First-principles data

* Al6Hf3V2 (space group Pmmn): r2SCAN per-atom electron population of the occupied Hf(5d) states 3.2, occupied Hf 5d band center relative to the Fermi level -1.95 eV, per-atom electron population of the occupied V(3d) states 3.9, occupied V 3d band center relative to the Fermi level -1.39 eV, per-atom electron population of the occupied Al(3p) states 2.3, occupied Al 3p band center relative to the Fermi level -3.06 eV
* Sr2Pd4In3Ge (space group P-4m2): r2SCAN principal component of the electric field gradient at the strontium site 0.40 ×10²¹ V/m², asymmetry parameter of the electric field gradient at Sr 0.24, modulus of the strontium nuclear quadrupole coupling e²Qq/h 2.92 MHz, max. NQR freq. (Sr) 0.484 MHz, principal component of the electric field gradient at the germanium site -3.55 ×10²¹ V/m², asymmetry parameter of the electric field gradient at Ge 0.00
* PtSi2Ti2 (space group C2/m): r2SCAN average Bader volume of Ti 10.8 Å^3, average Bader volume of Pt 22.2 Å^3, average Bader volume of Si 15.8 Å^3
* KAlSi3O8 (space group P-1): r2SCAN electron effective mass m* along a direction tilted 7° from the reciprocal axis b* 0.52 mₑ, electron effective mass perpendicular to that direction 0.51 mₑ
* MnS5Ta2 (space group Cmcm): r2SCAN+rVV10 size of the spin moment per manganese atom with spin-orbit interaction included 2.95 μB
* LaS6ScY2 (space group R3): r2SCAN+rVV10 dNN(Sc–S) 2.60 Å, dNN(Y–S) 2.68 Å, dNN(La–S) 2.81 Å
* Ge10Li8Pr7 (space group Cmmm): r2SCAN G 49.0 GPa, tensile modulus 117 GPa, Poisson ratio 0.19, mass density 5.63 g/cm3, bulk modulus under hydrostatic loading 62.5 GPa, universal elastic anisotropy index 0.30
* InMnNa2Se4 (space group P2/m): HSE06 calculated E_gap 0.00 eV